Within r²SCAN, the (10-11) surface of ScTi2GeN2 in P63/mmc is found to have a specific surface energy of 1.7 J/m^2.

Within r²SCAN, the (311) facet of Ti6Ga2O in Fm-3m is found to have a specific surface energy of 2.2 J/m^2.

Within r²SCAN, the (0001) facet of Zr2TaInC2 in P63/mmc is found to have a specific surface energy of 1.8 J/m^2.

Within r2SCAN+rVV10, the (101) surface of CsCuAl2Te4 in Ima2 is found to have a specific surface energy of 0.3 J/m^2.

The (100) facet of LuCuSe2 in C2/m was studied in r²SCAN, where its specific surface energy equals 0.3 J/m^2.

The (001) facet of La2Pt5B2 in P4/mmm was studied in DFT-LDA, where its specific surface energy equals 1.0 J/m^2.

The (112) facet of monoclinic Sr2CaWO6 was studied in r²SCAN, where its specific surface energy equals 1.2 J/m^2.

Within r²SCAN, the (10-2) surface of TiSi17N24 in Pm is found to have a specific surface energy of 2.1 J/m^2.

The (11-2) facet of KBa3SbTe2 in Cc was studied in r2SCAN+rVV10, where its specific surface energy equals 0.6 J/m^2.

The (001) facet of NaBaHfSbO6 in P42/mmc was studied in r²SCAN (remark: may be polar), where its specific surface energy equals 1.4 J/m^2.

Within r2SCAN+rVV10, the (001) surface of K3Na3Bi7Te14 in Pm is found to have a specific surface energy of 0.3 J/m^2.

The (112) facet of Zn2(NH2)F3 in C2 was studied in r²SCAN, where its specific surface energy equals 0.5 J/m^2.

The (001) facet of Al23VTe12S24 in P1 was studied in r²SCAN (remark: perhaps lowered by a distortion), where its specific surface energy equals 0.6 J/m^2.

The (331) facet of Nb2VAl in Fm-3m was studied in r2SCAN+rVV10, where its specific surface energy equals 2.2 J/m^2.

The (010) surface of Ca2MnSnO6 in P21/c was studied in r2SCAN+U, where its specific surface energy equals 1.4 J/m^2.

Within r²SCAN, the (010) surface of MgCdZn3O5 in P21/c is found to have a specific surface energy of 0.8 J/m^2.

Within r²SCAN, the (100) facet of BiBO3 in P213 is found to have a specific surface energy of 0.4 J/m^2.

The (010) facet of NbPd3 in Pmmn was studied in r²SCAN, where its specific surface energy equals 1.9 J/m^2.

The (01-18) facet of Mg5TeSe4 in R3m was studied in r2SCAN+rVV10, where its specific surface energy equals 0.7 J/m^2.

The (001) facet of HfTaC2 in P4/mmm was studied in r²SCAN, where its specific surface energy equals 1.9 J/m^2.

The (10-10) facet of hexagonal Cu3As in P63cm was studied in r²SCAN (remark: perhaps lowered by a distortion), where its specific surface energy equals 0.7 J/m^2.

Within r²SCAN, the (331) surface of NaMg26Se26I in F-43m (remark: may be polar) is found to have a specific surface energy of 0.7 J/m^2.

The (100) facet of Ag2O in Ibam was studied in r²SCAN, where its specific surface energy equals 0.7 J/m^2.

Within r2SCAN+rVV10, the (010) facet of Cs2SiP2 in Ibam is found to have a specific surface energy of 0.2 J/m^2.

The (11-20) facet of Lu6MgPt7 in R-3 was studied in r²SCAN, where its specific surface energy equals 1.3 J/m^2.

The (211) surface of LiCu2PSe4 in I-4 was studied in r2SCAN+rVV10 (remark: may be polar), where its specific surface energy equals 0.5 J/m^2.

The (010) surface of Sr5O2(AsO3)(AsO4) in P21 was studied in r²SCAN (remark: perhaps lowered by a distortion), where its specific surface energy equals 0.7 J/m^2.

The (001) surface of CaPd2Ga2 in I4/mmm was studied in GGA-PBEsol, where its specific surface energy equals 1.1 J/m^2.

The (100) facet of Sr8CrSn7O24 in P-1 was studied in r²SCAN, where its specific surface energy equals 1.3 J/m^2.

Within r2SCAN+rVV10, the (010) facet of GdAgHg6Cd4Te4Se8 in P1 is found to have a specific surface energy of 0.3 J/m^2.

Within r2SCAN+rVV10, the (101) facet of BaCu2Te2 in Pnma is found to have a specific surface energy of 0.6 J/m^2.

Within GGA-PBEsol, the (100) facet of BaPdSi in P213 is found to have a specific surface energy of 1.0 J/m^2.